Simulation summary

[MACE-MPA-0 (machine-learned potential)] InPbSb (space group P63mc): shear modulus (Hill average) = 11.05 GPa, Young's modulus (Hill average) = 28.65 GPa, elastic constant C11 = 37.79 GPa, elastic constant C12 = 20.11 GPa, elastic constant C13 = 17.76 GPa, elastic constant C33 = 27.75 GPa
[r²SCAN] CrRh2Pb (space group I4/mmm), biaxially strained by +2% in the (001) plane: density of states within about 0.4 eV of the Fermi level = 0.619 states/eV per atom, largest spin moment on one atom = 3.451 μB, energy relative to the unstrained cell = 6.791 meV/atom, mean in-plane stress, positive in tension = 3.287 GPa
[LDA] Tl3NbP2Cl2 (space group Fmm2) (remark: doubtful: it includes the strain energy of another functional's geometry): formation energy = -0.37 eV per atom
[SevenNet-l3i5 (machine-learned potential)] Zr3TiIn2C2 (space group P3m1): formation energy = -0.71 eV per atom
[PBEsol] Ba3SnS4 (space group Pmm2): bulk modulus = 42 GPa
[HSE06] CaO2 (calcium peroxide) (space group Pna21): mean electron effective mass = 1.59 electron masses
[PBEsol] ordered Mg0.25Cd0.75S0.5Se0.5 (space group R3m): volume = 20.5 Å³ per atom
[PBEsol] Mn3FeNi4 (space group P4/mmm): density of states within about 0.2 eV of the Fermi level = 0.795 states/eV per atom, spin polarisation near the Fermi level = -45.88 %, largest spin moment on one atom = 3.394 μB, orbital moment of the most magnetic element = 0.011 μB, shear modulus (Hill average) = 62.20 GPa, Young's modulus (Hill average) = 166.8 GPa
[PET-OMat-S (machine-learned potential)] ZnHfO3 (space group R3c): volume = 11.9 Å³ per atom
[PBEsol] Ag2CdSnSe3Te (space group Ama2): formation energy = -0.21 eV per atom
[PBEsol+SOC] CrCu2ZnN (space group P4/mmm), biaxially strained by -1.5% in the (001) plane: net magnetic moment = 0.24 μB per atom
[r2SCAN+D3(BJ)] Au (space group Fm-3m), -1.2% uniaxial strain along [110] (remark: doubtful: the k-mesh, or the interpolation on it, may be too coarse): energy relative to the unstrained cell = -0.093 meV/atom, uniaxial stress, positive in tension = -0.732 GPa
[GAM] YAg2Al2 (space group I4/mmm) (remark: doubtful: it relaxed to a cell whose proportions differ from the given one's by over 8%; without LO-TO splitting): highest zone-center phonon frequency = 324 cm⁻¹
[PBEsol] alpha-sodium cobalt oxide: hole mass (harmonic mean over directions) = 4.245 m_e
[HSE06] LuFeNO (space group P4/mmm), spins up-up-down-down: net magnetic moment = 0.00 μB per atom
[r²SCAN] TiCo2Al2 (space group R3m) (remark: doubtful: it includes the strain energy of another functional's geometry): formation energy = -0.10 eV per atom